compound & symmetry & case & method & remark & result & expt. \\
\hline
In₃GaSe₃S & Cm & - & HSE06@PBE & - & calculated direct band gap 1.183 eV & - \\
wolframite-type magnesium tungstate & - & (010) surface plane, film 5.8 angstroms in thickness & PBEsol & doubtful: it includes the strain energy of another functional's geometry & surface formation energy 0.63 J m⁻² & - \\
YFe₂Si₂ & I4/mmm & In_Si, 1 of 10 replaced & PET-OMat-S (machine-learned potential) & - & energy of substitution 2.71 eV & - \\
hexagonal zinc sulfide & - & - & PET-OMAD-S (machine-learned potential) & - & E_form -0.83 eV per atom & ZnS (zinc blende, F-43m): formation enthalpy -203 kJ/mol (298 K) \\
HfZrTiN3 & Imm2 & (010) surface, 9.0 Å film & PBE & - & E_vac − E_F 2.33 eV & - \\
SbI₃Cl₂F₆ & P-1 & - & LDA & - & G_Hill 9.77 GPa; E_Hill 25.74 GPa; maximum phonon frequency at Γ (simulation cell) 605.6 cm⁻¹; ν_VRH 0.318 & - \\
MgAgAs-type TiPtGe & - & (110) surface plane, film 4.2 angstroms in thickness & PBEsol & - & average nearest-neighbor distance ⟨d_NN⟩ 2.452 angstrom; vertical distance between the film's topmost and bottommost nuclei 2.259 angstrom; smallest interatomic separation 2.392 angstrom & - \\
B31 nickel monosilicide & - & (001) surface plane, film 5.6 angstroms in thickness & PBE & - & E_vac − E_F 4.34 eV & NiSi (Pnma): work function 4.84 eV \\
ZnN₂H₄Se & P2₁ & Cd_Zn, 1 of 4 replaced & r2SCAN & - & energy of substitution 0.39 eV & - \\
TiTaC₂ & R-3m & Oᵢ[0], cell size N_atoms = 28 & PBEsol & - & largest host-atom relaxation distance 0.231 angstrom & - \\
MgZrN₂ & R-3m & Al_Mg, 1 of 7 replaced & MACE-MPA-0 (machine-learned potential) & - & energy of substitution 0.15 eV & - \\
bismuth disulfide & C2/m & (001) surface plane, film 4.4 angstroms in thickness & PW91 & - & surface formation energy 0.11 J m⁻² & - \\
Li₇Sn₂ & Cmmm & - & LDA & - & density of electronic states g(E) within roughly 0.4 eV on either side of the Fermi level 0.161 states/eV per atom & - \\
Ag₂GaAlO₄ & P-3m1 & - & SevenNet-l3i5 (machine-learned potential) & - & bulk modulus 145 GPa & - \\
Cd₃HgSTe₃ & R3m & - & PET-OMat-S+D3(BJ) (machine-learned potential) & - & elastic constant C44 11.08 GPa; ν_VRH 0.341; longitudinal acoustic velocity (polycrystalline average) 2.937 km s⁻¹; v_t (polycrystal) 1.444 km s⁻¹; Θ_D (elastic) 151.8 K & - \\
antifluorite Li2Se & Fm-3m & (111) surface, 6.9 Å film & PBEsol & - & average nearest-neighbor distance ⟨d_NN⟩ 2.548 angstrom; vertical distance between the film's topmost and bottommost nuclei 4.841 angstrom; smallest interatomic separation 2.528 angstrom & - \\
CoFe & R-3m & - & WC & - & density of electronic states g(E) within roughly 0.2 eV on either side of the Fermi level 1.442 states/eV per atom; ⟨v_F⟩ 2.605 10⁵ m/s; DOS spin polarization near E_F -11.20 %; largest atomic spin magnetic moment 2.226 μB & Fe0.5Co0.5 (alloy): ordered moment 2.9 μB (for Fe, neutron diffraction) \\
Ti₄Al₃Si₅ & Cm & - & PBE & doubtful: it includes the strain energy of another functional's geometry & E_form -0.49 eV per atom & - \\
AlBNP & P3m1 & - & PBE & - & E_form -0.76 eV per atom & - \\
3C-silicon carbide & - & (110) surface plane, H-capped slab of thickness 15.4 Å & HSE06@PBE & - & calculated energy gap 2.61 eV & bulk SiC (3C, F-43m): band gap 2.39 eV (298 K) \\
Sr₂ZrRuO₆ & I4/m & F_O (6-fold site), 8.33% F doping & r2SCAN & - & density of electronic states g(E) within roughly 0.4 eV on either side of the Fermi level 0.201 states/eV per atom; DOS spin polarization near E_F -93.23 %; total magnetic moment per cell 3.001 μB; largest atomic spin magnetic moment 1.382 μB & - \\
In2AlSb2As & P3m1 & (11-20) surface, 4.4 Å film & HSEsol & - & CBM depth below vacuum 3.52 eV & - \\
NbW₃Ti₂C₆ & C2/m & (010) surface plane, film 4.6 angstroms in thickness & PBE & - & density of electronic states g(E) within roughly 0.2 eV on either side of the Fermi level 0.511 states/eV per atom & - \\
AuCu3-type lanthanum tristannide & - & (111) surface plane, film 8.3 angstroms in thickness & SevenNet-l3i5 (machine-learned potential) & - & surface formation energy 0.35 J m⁻² & - \\